Computed values

1. amorphous Hf52Ba32Al16 oxide: r²SCAN+rVV10 (remark: a learned potential made the glass) density 6.91 g/cm³
2. amorphous Hf0.1818Si0.1818N0.1818O0.4545, Ti at the Hf position (Ti_Hf): DFT-HSE06 (remark: this method missed its lab check in oxides; a learned potential made the glass) standard deviation over sites of the vertical level above valence band (charge +1 to 0) 0.13 eV, standard deviation over sites of the vertical level above valence band (charge 0 to -1) 0.36 eV, standard deviation over sites of the vertical level above valence band (charge -1 to 0) 0.25 eV, standard deviation over sites of the vertical level above valence band (charge -2 to -1) 0.96 eV
3. amorphous As26Se74: r²SCAN+rVV10 (remark: a learned potential made the glass; this method failed its lab check; its conductivities tend to be low) Allen-Feldman thermal conductivity (600 K) 0.146 W/(m K)
4. amorphous Al50Si50 oxynitride with 7% N: r²SCAN+rVV10 (remark: a learned potential made the glass; this method failed its lab check; its conductivities tend to be low) Allen-Feldman thermal conductivity (600 K) 1.36 W/(m K)
5. amorphous Nb0.76Hf0.24O2.38: r²SCAN+rVV10 (remark: a learned potential made the glass) harmonic heat capacity (100 K) 0.172 J/(g K), harmonic heat capacity (150 K) 0.258 J/(g K), harmonic heat capacity (200 K) 0.325 J/(g K), harmonic heat capacity (250 K) 0.375 J/(g K), harmonic heat capacity (300 K) 0.412 J/(g K), harmonic heat capacity (400 K) 0.461 J/(g K)
6. amorphous Nb50Zr50 oxide: r²SCAN+rVV10 (remark: a learned potential made the glass) mean Born charge (Nb) 5.91 e, mean Born charge (O) -2.52 e, mean Born charge (Zr) 5.42 e
7. amorphous In0.4O0.6, interstitial Cl atom (Cl_i), averaged over sites: DFT-HSE06 (remark: this method failed its lab check; a learned potential made the glass) effective correlation energy U (charge 0) -0.70 eV
8. amorphous Y0.83Si0.17O1.585: r²SCAN+rVV10 (remark: a learned potential made the glass) harmonic heat capacity (100 K) 0.201 J/(g K), harmonic heat capacity (150 K) 0.305 J/(g K), harmonic heat capacity (200 K) 0.381 J/(g K), harmonic heat capacity (250 K) 0.435 J/(g K), harmonic heat capacity (300 K) 0.474 J/(g K), harmonic heat capacity (400 K) 0.525 J/(g K)
9. amorphous La0.1818Hf0.1818O0.6364, O self-interstitial (O_i): DFT-HSE06 (remark: this method missed its lab check; a learned potential made the glass) standard deviation over sites of the vertical level above valence band (charge +1 to 0) 0.30 eV, standard deviation over sites of the vertical level above valence band (charge -1 to -2) 0.51 eV
10. amorphous In0.1429Ga0.1429Zn0.1429O0.5714, Mn at the Ga position (Mn_Ga), averaged over sites: DFT-r2SCAN (remark: the same calculation in HSE06 failed its lab check; a learned potential made the glass) transition level above valence band (+2/+1) -0.15 eV, transition level above valence band (+1/0) 1.03 eV, transition level above valence band (0/-1) 2.21 eV
11. amorphous Ge5Se40Te55: r²SCAN+rVV10 (remark: a learned potential made the glass) harmonic heat capacity (500 K) 0.234 J/(g K), harmonic heat capacity (600 K) 0.235 J/(g K)
12. amorphous As8S32Sb60: r²SCAN+rVV10 (remark: a learned potential made the glass) harmonic heat capacity (500 K) 0.274 J/(g K), harmonic heat capacity (600 K) 0.276 J/(g K)
13. amorphous As20Sb35Se30Sn15: r²SCAN+rVV10 (remark: a learned potential made the glass; this method failed its lab check; its conductivities tend to be low) Allen-Feldman thermal conductivity (100 K) 0.161 W/(m K), Allen-Feldman thermal conductivity (150 K) 0.169 W/(m K), Allen-Feldman thermal conductivity (200 K) 0.173 W/(m K), Allen-Feldman thermal conductivity (250 K) 0.174 W/(m K), Allen-Feldman thermal conductivity (400 K) 0.176 W/(m K), Allen-Feldman thermal conductivity (500 K) 0.177 W/(m K)
14. amorphous La0.4O0.6, Au at the La position (Au_La), site-averaged, EF at VBM, μ from fcc Au and dhcp La: DFT-r2SCAN (remark: the same calculation in HSE06 failed its lab check; a learned potential made the glass) formation energy (charge +1) 7.93 eV, formation energy (charge 0) 8.08 eV, formation energy (charge -1) 9.50 eV, formation energy (charge -2) 10.10 eV
15. amorphous Al0.78Y0.22O1.5: r²SCAN+rVV10 (remark: a learned potential made the glass) Cahill-Pohl minimum thermal conductivity at 300 K 1.2 W/(m K), Cahill-Pohl minimum thermal conductivity at high temperature 1.5 W/(m K), longitudinal speed of sound 6.76 km/s, transverse speed of sound 3.73 km/s
16. amorphous Hf0.69Lu0.24Zr0.07O1.88: r²SCAN+rVV10 (remark: a learned potential made the glass; this method failed its lab check; its conductivities tend to be low) Allen-Feldman thermal conductivity (100 K) 0.396 W/(m K), Allen-Feldman thermal conductivity (150 K) 0.541 W/(m K), Allen-Feldman thermal conductivity (200 K) 0.652 W/(m K), Allen-Feldman thermal conductivity (250 K) 0.733 W/(m K), Allen-Feldman thermal conductivity (400 K) 0.862 W/(m K), Allen-Feldman thermal conductivity (500 K) 0.902 W/(m K)